PBEsol run on (112̄0)-oriented wurtzite zinc sulphide surface, thickness t = 5.7 Å finished: ionisation energy = 6.2 eV; vs observed: ZnS (phase not stated): ionisation energy 7.5 eV
r²SCAN run on (001)-oriented FeMoSi₂ surface [P2₁], thickness t = 9.4 Å (remark: doubtful) finished: electron work function = 3.8 eV
PBE run on MoC [P63/mmc], (10-10) surface, 7.6 Å film finished: N(E) within ~0.2 eV of E_F = 0.418 states/eV per atom
PW91 run on (0001)-oriented alpha-quartz silicon dioxide surface [P3₂21], thickness t = 10.9 Å finished: CBM depth below vacuum = 4.2 eV; vs observed: SiO2 (phase not stated): electron affinity 0.9 eV
PBE run on EuPbTe₂ [R3̄m] finished: lattice parameter a = 4.647 angstrom, lattice parameter c = 22.86 angstrom
MACE-MPA-0 (machine-learned potential) run on RuNiSi2 [P21] finished: softest optical mode frequency at q = 0 (negative if unstable) = 105.7 cm^-1
PBEsol run on TiMoSi2 [P21/m], (010) surface, 8.0 Å film finished: E_surf = 2.3 J/m²
WC run on Pd3Pt2NiSiGe2 [Pm] finished: N(E) within ~0.4 eV of E_F = 0.261 states/eV per atom